Calculated properties

* Th2S3-type Ti2O3: rev-vdW-DF2 minimum O-O distance 2.393 Å, d_min(O-Ti) 1.995 Å, minimum Ti-Ti distance 2.836 Å
* (110) twin boundary in m-ZrO2: r²SCAN (remark: a lower structure may exist) minimum O-O distance 2.50 Å, minimum O–Zr interatomic distance 2.02 Å, minimum Zr-Zr distance 3.32 Å
* the Σ5 (210)[001] symmetric tilt grain boundary in rutile TiO2: r²SCAN (remark: may depend on the cell's size; a lower structure may exist) minimum O-O distance 2.48 Å, minimum O–Ti interatomic distance 1.81 Å, minimum Ti-Ti distance 2.83 Å
* symmetric (221)[1-10] tilt boundary of a rutile SnO2 bicrystal: r²SCAN minimum O-O distance 2.49 Å, minimum O–Sn interatomic distance 2.00 Å, minimum Sn-Sn distance 3.02 Å